Simulation summary

With GAM, we obtain for MgPbP2 (space group I-42d) (uniaxial strain ∥ [001]: +1.6%) a photon energy at which the absorption coefficient reaches 10 μm⁻¹ of 1.419 eV, an optical reflectance for 589 nm light of 34.89 %, a refractive index at a wavelength of 589 nm of 3.166, an extinction coefficient at 589 nm of 1.447, a refractive index at a wavelength of 193 nm of 1.557 and an extinction coefficient at 193 nm of 2.168.